Calculated properties

According to HSE06, Na$_2$ZnPH (100) [P2$_1$/m, no. 11] (thickness t = 12.0 Å) has a computed band gap of 1.6 eV.